Computed values

Si monolayer on Ge(001)-(2×1), bare except at the reaction site, reaction H* + H* → H2(g) (recombinative desorption) at the two atoms of one dimer (Si-H and Si-H), 2.56 nm² simulation cell by RPBE//r2SCAN+rVV10 (remark: not checked against measurements) → reaction energy (to the separated products) 1.64 eV, reaction energy (to the adsorbed products, before desorption) 1.65 eV, desorption energy of the gaseous product -0.01 eV
W (110), bare, reaction Hf(NMe2)4 → C8H23HfN4* + H* (by C-H scission; Hf(NMe2)4 = tetrakis(dimethylamido)hafnium) at a full inhibitor layer of (diethylamino)trimethylsilane (bound by SiMe3(NEt2) → SiC7H18N* + ½ H2; 2.0 per nm²), less one molecule per cell,, 1.48 nm² periodic slab model by r2SCAN+rVV10 (remark: not checked against measurements; an unconfirmed saddle) → transition-state energy (relative to the separated reactants) -1.60 eV, activation barrier (from the adsorbed state) 0.21 eV, shift of the transition-state energy by the inhibitor (inhibited less uninhibited surface, each at its best site) 2.02 eV
the aqueous cleavage of the Si-O bond of SiF3-OSiF3 (a cluster model of SiO2) by OH⁻, 3 further explicit waters, etchant at 1 mol/L, associative path by PBE0-D3(BJ)/SMD//B3LYP-D4 (remark: this method missed its lab check) → Gibbs energy barrier at 25 °C (largest rise from the reactants or any minimum reached first) 50.1 kJ/mol, log10 of the Eyring rate per bond in s⁻¹ (25 °C, 1 mol/L of etchant) 4.0
amorphous In<sub>2</sub>O<sub>3</sub>, O atom (bonded to 4 In; 2.92 Å from the defect) at an O vacancy (charge +2; the missing O was bonded to 4 In; nearest metals In at 2.3 Å, In at 2.5 Å, In at 2.5 Å, In at 2.6 Å and In at 3.1 Å) by LAK on r2SCAN geometries (remark: such values missed their lab check; a learned potential made the glass) → quadrupole coupling C_Q of ¹⁷O -2.54 MHz
α-quartz SiO2 in P3221, Sn on Si's site next to interstitial O, charge +2, spin 1, about C1 symmetry, nucleus: Si with 4 O at 1.56 to 1.92 Å, 2.77 Å from the atom with the most spin by DD-PBE0 on HSE06 geometries → net spin on the atom (in its Voronoi cell) 0.018 electrons
amorphous HfO<sub>2</sub> surface with an OH density of 6.7 nm⁻², reaction [C4H12NSi]* + Ru(tmm)(CO)3 → [C4H12NSi]Ru(tmm)(CO)2* + CO (Ru(tmm)(CO)3 = tricarbonyl(trimethylenemethane)ruthenium) at a full inhibitor layer of bis(dimethylamino)dimethylsilane (bound by SiMe2(NMe2)2 + H* → SiC4H12N* + C2H7N; 1.7 per nm²), less one molecule per cell,, 1.19 nm² slab cell, gas phase at 10 Pa by transition-state theory on ωB97M-V//r2SCAN+rVV10 (remark: not checked against measurements; an unconfirmed saddle; one patch of a glass that a learned potential made; with estimated vibrations) → log10 of the rate constant of the reaction from the adsorbed state in s⁻¹ (250 °C) -10.8
bare Mo(110), reaction H2O → OH* + H* (dissociative adsorption), 1.12 nm² cell by rev-vdW-DF2//r2SCAN+rVV10 (remark: not checked against measurements) → adsorption energy before reaction (negative if bound) -0.68 eV, reaction energy (from the separated reactants to the product) -2.09 eV
initially bare Y<sub>2</sub>O<sub>3</sub>(111) slab in the bixbyite structure with 3.1 O/nm² removed and 2 Cl added in place of each, in-plane supercell area: 1.94 nm2 by r2SCAN+rVV10 (remark: a rebuilt layer, which a real surface needn't reach) → number of broken back bonds in the cell 2
Mg3Ni2Ga in Fd-3m, r2SCAN structure by r2SCAN + SOC + Boltzmann transport with a constant mean free path (remark: the same calculation in r2SCAN missed its lab check) → apparent carrier density from the size of the mean Hall coefficient at 295 K 6.75 ×10²² cm⁻³, Hall mobility at 295 K per nm of mean free path 0.612 cm²/(V s)
underdense amorphous InGaZnO<sub>4</sub> of density 5.53 g/cm³, O atom (neighbours Ga at 1.86 Å (which has 4 O), Zn at 2.01 Å (3 O), Zn at 2.04 Å (4 O), In at 2.56 Å (6 O); 2.45 Å from the defect) at an O vacancy (charge +2; the missing O was bonded to 2 Ga and 2 Zn; nearest metals Zn at 2.1 Å, Ga at 2.3 Å, Ga at 2.4 Å, Zn at 2.4 Å and Ga at 2.9 Å) by r2SCAN (remark: such values missed their lab check; a learned potential made the glass) → quadrupole coupling C_Q of ¹⁷O 4.78 MHz, field-gradient asymmetry η 0.47
isolated neutral Na–K atom pair, lowest state found, V(r)/(Z_1Z_2e²/4πε_0r) by scalar-relativistic r2SCAN (remark: not checked against measurements) → screening function (0.9 Å apart) 0.0255, screening function (1 Å apart) 0.0202, screening function (1.1 Å apart) 0.0159, screening function (1.2 Å apart) 0.0122, screening function (1.3 Å apart) 0.00917, screening function (1.4 Å apart) 0.00682
Ir(111): SiH<sub>2</sub>OC(CF<sub>3</sub>)(CHC(CF<sub>3</sub>)(O))* -> SiHOC(CF<sub>3</sub>)(CHC(CF<sub>3</sub>)(O))* + H* by harmonic transition-state theory on r2SCAN+rVV10//rev-vdW-DF2 (remark: the same calculation in rev-vdW-DF2 missed its lab check on barriers; no saddle was found on the path) → log10 of the backward rate constant in s⁻¹ (300 °C, per site at unit coverages) 3.4
CHCHCHCHCCHC + O → CHCCHCHCCHC + OH reaction with all species adsorbed on Ru(10-11) by optB88-vdW//rev-vdW-DF2 (remark: the same calculation in rev-vdW-DF2 missed its lab check) → activation barrier from the separately adsorbed reactants 1.43 eV
amorphous In-Ga-Zn oxide (In:Ga:Zn = 1:3:6), O atom (neighbours Ga at 1.79 Å (which has 4 O), Ga at 1.79 Å (4 O), Zn at 2.39 Å (5 O); 2.58 Å from the defect) at an O vacancy holding one H (charge +1; as H on metal; the missing O was bonded to 1 Ga and 3 Zn; nearest metals Zn at 1.8 Å, Zn at 1.9 Å, Zn at 2.3 Å, Ga at 2.8 Å and Zn at 3.3 Å) by LAK on r2SCAN geometries (remark: such values missed their lab check; a learned potential made the glass) → quadrupole coupling C_Q of ¹⁷O -3.76 MHz, field-gradient asymmetry η 0.84
In-Ga-Zn oxide (amorphous, 4:2:3 metal atomic ratio), O atom (bonded to 1 In, 1 Ga and 1 Zn; 3.57 Å from the defect) at interstitial H (charge +1; as a hydroxyl; nearest metals Ga at 2.4 Å, In at 2.7 Å, Ga at 2.8 Å, In at 2.8 Å and In at 2.8 Å) by r2SCAN (remark: such values missed their lab check; a learned potential made the glass) → quadrupole coupling C_Q of ¹⁷O 5.60 MHz, field-gradient asymmetry η 0.50
Al(CH<sub>3</sub>)<sub>3</sub>* dissociation to Al(CH<sub>3</sub>)<sub>2</sub>* and CH<sub>3</sub>* on the Al-terminated θ-CuAl<sub>2</sub>(001) surface at a precoverage of 6.8 CH<sub>3</sub> nm⁻², periodic surface cell of 1.46 square nanometres by harmonic transition-state theory on optB88-vdW//rev-vdW-DF2 (remark: the same calculation in rev-vdW-DF2 missed its lab check on clean surfaces' barriers; the surface itself rearranges; the layer rearranges into a higher form than its reference, and a lower one may exist) → log10 of the forward rate constant in s⁻¹ (200 °C) -2.1, log10 of the forward rate constant in s⁻¹ (300 °C) 0.2, log10 of the forward rate constant in s⁻¹ (400 °C) 1.7, log10 of the backward rate constant in s⁻¹ (300 °C, per site at unit coverages) 8.5, log10 of the reaction probability per collision from the gas (300 °C, if the layer doesn't block it) -11.7
diamond cubic Si in Fd-3m, Ag migration by the interstitial mechanism, path: the lowest for long-range travel, charge +1 by r2SCAN → migration barrier 0.35 eV
stack of MoSe2, MoSe2 and WSe2 (bottom to top) in AbA BcB CbC stacking, stacking listed bottom to top, anions in uppercase, layers strained to a common in-plane lattice constant by optB86b-vdW (remark: not checked against measurements) → lattice constant 3.293 Å, interlayer binding energy (per interface) 25.18 meV/Å², electrostatic potential step (vacuum above minus below) -13.2 mV, out-of-plane 2D polarization (positive upward) -0.117 pC/m
CaTiO<sub>3</sub> perovskite, (001) film clamped to the lattice of SrMoO3, space group Pmn21, pseudocubic axes a ≤ b by r2SCAN+rVV10 (remark: not checked against measurements) → lattice constant a 3.961 Å, lattice constant b 3.961 Å, lattice constant c 3.722 Å, volume per formula unit 58.39 Å³, mean bond angle at the anions that join octahedra 153.5 degrees
SeO⁺ + O + 2e⁻ channel in electron ionization of gaseous SeO<sub>2</sub> by PBE0-D3(BJ)//ωB97X-D3(BJ) (remark: not checked against measurements) → thermochemical threshold energy at 0 K 14.04 eV
gaseous MoMeCl2, name: dichloro(methyl)molybdenum by ωB97M-V without VV10//ωB97X-D3(BJ) → dipole moment 2.13 D
gaseous Ge(OH)2 by ωB97M-V//PBE0-D3(BJ) → ground-state spin multiplicity 1
short-circuited TiN(001)/KNbO<sub>3</sub>(001)/TiN(001) heterostructure with KNbO<sub>3</sub> in the tetragonal P4mm phase, 17 cation planes thick, ending in KO, rock-salt TiN strained to fit the film, abrupt single-domain model, polarity named as it started by PBEsol on r2SCAN+rVV10 geometries (remark: the same calculation in HSE06 missed its lab check; the electrode is strained by up to 6.0%; the film lost most of its polarization as it relaxed; carriers spilled into the film in r2SCAN+rVV10, so barriers and fields reflect a pinned band edge, not the interface; rough, as the potential in the film isn't linear) → electron barrier (interface that the polarization points away from) -0.51 eV, electron barrier (interface that the polarization points toward) -0.50 eV, hole barrier (interface that the polarization points away from) 2.03 eV, hole barrier (interface that the polarization points toward) 2.01 eV
gaseous Sb(CF3)Cl2, name: dichloro(trifluoromethyl)antimony by CCSD(T)//ωB97X-D3(BJ) (remark: not checked against measurements) → vertical ionization energy 10.49 eV, adiabatic ionization energy 10.01 eV, vertical electron affinity 0.56 eV, adiabatic electron affinity 1.95 eV, anion vertical detachment energy 3.65 eV
P42/nmc tetragonal ZrO<sub>2</sub>, Tb on 6.25% of cation sites, compensating O vacancies on 1.56% of O sites, no applied stress, one SQS realization with cell contents Zr<sub>30</sub>Tb<sub>2</sub>O<sub>63</sub> by PBEsol (remark: not checked against measurements) → shortest edge of the pseudocubic cell 5.087 Å, middle edge of the pseudocubic cell 5.095 Å, longest edge of the pseudocubic cell 5.162 Å
bare NiAl (110) substrate, surface Al atom (bonded to 6 Ni and 2 Al, and to Cl of the adsorbate; 0.2 Å above the adsorbate-free surface's top heavy atom; one of 2 alike) beside intact adsorbed InCl3, at a coverage of 1.08/nm² by r2SCAN ΔSCF on r2SCAN+rVV10 geometries (remark: its lab check passed, but had no case like this; its calibration, in a metal, may not carry over) → core-level Al 2p3/2 binding energy (from the Fermi level, calibrated to one measured line) 72.90 eV
polar orthorhombic ZrO<sub>2</sub> (space group 29) with cation-site Ba at 3.12% and compensating O vacancies on 1.56% of the O sublattice, (001) epitaxial film, -2% biaxial strain, alloy modeled by one Zr<sub>31</sub>BaO<sub>63</sub> SQS by r2SCAN+rVV10 → mean Bader charge of Ba 1.52 e, mean Bader charge of Zr 2.68 e, mean Bader charge of O -1.34 e
one N atom replacing one O atom in amorphous In-Ga-Zn oxide (In:Ga:Zn atomic ratio 5:1:3), averaged over sites by r2SCAN (remark: a learned potential made the glass; not checked against measurements, and a related check on crystals missed; the RPA puts such levels lower in energy) → transition level below conduction band (+1/-1) 0.42 eV
bare RuAl (110) substrate, N atom (bonded to 2 C and Sn; one of 2 alike) of intact adsorbed Sn(NMe2)4, at a coverage of 1.00/nm² by PBEsol ΔSCF on r2SCAN+rVV10 geometries (remark: its lab check passed, but had no case like this; partly dissociated, with a bond stretched by over 18%; at best metastable, as a reacted form is lower) → core-level N 1s binding energy (from the Fermi level, calibrated to one measured line) 397.92 eV
electron-induced heterolytic cleavage Se(SiH<sub>3</sub>)Cl → Se(SiH<sub>3</sub>)⁺ + Cl⁻ in the gas phase by CCSD(T)//ωB97X-D3(BJ) (remark: not checked against measurements) → thermochemical threshold energy at 0 K 8.07 eV
bare C54-TiSi2(001), intact adsorbed SiMe3(NHSiMe3), coverage 0.64 per nm² by r2SCAN on r2SCAN+rVV10 geometries (remark: the thin slab distorts; the surface is metastable, as it has a lower form; a bond of the surface opens) → work function with the adsorbate 3.27 eV
Hacac adsorbed on Al/Sc-terminated Al3Sc(111), Hacac: acetylacetone (enol) by rev-vdW-DF2 → shortest bond from adsorbate O to surface Al 1.88 Å, shortest bond from adsorbate O to surface Sc 2.17 Å, shortest bond from adsorbate C to surface Al 2.14 Å, longest C-C bond length within the adsorbate 1.52 Å, longest C-O bond length within the adsorbate 1.51 Å